Calculated properties

compound  space group  system  functional  calculated energy gap [eV]
Ca2LaNi  P4mm, #99  -  DFT-HSE06  0.00
Pt2AlIn2  Cm, #8  -  DFT-HSE06  0.00
Y4CuZn2Ga  R-3m, #166  (11-20) surface, 9.9 Å thick  DFT-HSE06  0.00
MgHfIr2  Fm-3m, #225  (110) surface, 11.2 Å thick  MS1  0.00